Calculated properties

Mg4Pd5Bi (No. 123); r2SCAN; optical dielectric constant (real part, 633 nm) -11; imaginary part of the dielectric function at 633 nm 13
Na3Li4Sn2 (No. 164); r2SCAN; optical dielectric constant (real part, 633 nm) -2.0; imaginary part of the dielectric function at 633 nm 9.1
Ca2RhCuGa (No. 44); r2SCAN; optical dielectric constant (real part, 633 nm) -1.2; imaginary part of the dielectric function at 633 nm 11
Mg6Ga12Sn (R-3); r2SCAN; optical dielectric constant (real part, 633 nm) -30; imaginary part of the dielectric function at 633 nm 31
Ba2Pd4AgBi3 (No. 115); r²SCAN+rVV10; optical dielectric constant (real part, 633 nm) -2.2; imaginary part of the dielectric function at 633 nm 12
UCr2Si2 (No. 139); r2SCAN; optical dielectric constant (real part, 633 nm) 7.5; imaginary part of the dielectric function at 633 nm 23
Hg3Ga2I2 (P2/m); r²SCAN+rVV10; optical dielectric constant (real part, 633 nm) 5.8; imaginary part of the dielectric function at 633 nm 3.3
DyAuIn (P-62m); r2SCAN; optical dielectric constant (real part, 633 nm) 1.8; imaginary part of the dielectric function at 633 nm 21
LaCuGaAl2 (No. 44); r2SCAN; optical dielectric constant (real part, 633 nm) -1.5; imaginary part of the dielectric function at 633 nm 28
Ba2SrPt2 (No. 127); r2SCAN; optical dielectric constant (real part, 633 nm) 5.0; imaginary part of the dielectric function at 633 nm 9.1
Sc2Zn5In (Cmcm); r2SCAN; optical dielectric constant (real part, 633 nm) -6.7; imaginary part of the dielectric function at 633 nm 15
MgZr4 (No. 87); r2SCAN; optical dielectric constant (real part, 633 nm) -6.7; imaginary part of the dielectric function at 633 nm 22
AgGaAl (No. 12); r2SCAN; optical dielectric constant (real part, 633 nm) -18; imaginary part of the dielectric function at 633 nm 33
Ag3Zn8Ga2 (No. 166); r2SCAN; optical dielectric constant (real part, 633 nm) -23; imaginary part of the dielectric function at 633 nm 28
Sr2Ag4Zn3Al (No. 115); r2SCAN; optical dielectric constant (real part, 633 nm) -18; imaginary part of the dielectric function at 633 nm 11
Ta6NbMo5 (No. 65); r2SCAN; optical dielectric constant (real part, 633 nm) -2.8; imaginary part of the dielectric function at 633 nm 16
IrPt3B2 (No. 12); r2SCAN; optical dielectric constant (real part, 633 nm) -2.6; imaginary part of the dielectric function at 633 nm 15
ErAgPb (No. 189); r2SCAN; optical dielectric constant (real part, 633 nm) 10; imaginary part of the dielectric function at 633 nm 21
CuAu3Ge (No. 11); r2SCAN; optical dielectric constant (real part, 633 nm) -12; imaginary part of the dielectric function at 633 nm 25
cubic silicon diphosphide; r2SCAN; optical dielectric constant (real part, 633 nm) 29; imaginary part of the dielectric function at 633 nm 9.1
TaPd8Au2 (No. 12); r2SCAN; optical dielectric constant (real part, 633 nm) -10; imaginary part of the dielectric function at 633 nm 29
La2MgIr4As3 (No. 115); r2SCAN; optical dielectric constant (real part, 633 nm) 9.1; imaginary part of the dielectric function at 633 nm 17
Ba3PdPt (No. 12); r2SCAN; optical dielectric constant (real part, 633 nm) 1.9; imaginary part of the dielectric function at 633 nm 9.3
SrPd2Ge2 (No. 129); r2SCAN; optical dielectric constant (real part, 633 nm) -11; imaginary part of the dielectric function at 633 nm 10
silicon telluride (No. 162); r²SCAN+rVV10; optical dielectric constant (real part, 633 nm) 16; imaginary part of the dielectric function at 633 nm 8.1
Pt2CuSn (P4/mmm); r2SCAN; optical dielectric constant (real part, 633 nm) 2.2; imaginary part of the dielectric function at 633 nm 20
Sr2PtZn3Al4 (No. 115); r2SCAN; optical dielectric constant (real part, 633 nm) -7.0; imaginary part of the dielectric function at 633 nm 16
BaPdBi2 (Cmcm); r²SCAN+rVV10; optical dielectric constant (real part, 633 nm) -1.1; imaginary part of the dielectric function at 633 nm 13
LaRu2SnP (No. 129); r2SCAN; optical dielectric constant (real part, 633 nm) -1.1; imaginary part of the dielectric function at 633 nm 21
TiSnSe (No. 129); r2SCAN; optical dielectric constant (real part, 633 nm) 16; imaginary part of the dielectric function at 633 nm 20
MgRuSi (No. 62); r2SCAN; optical dielectric constant (real part, 633 nm) -4.1; imaginary part of the dielectric function at 633 nm 20
Sc2ZnGa2 (No. 127); r2SCAN; optical dielectric constant (real part, 633 nm) -3.7; imaginary part of the dielectric function at 633 nm 19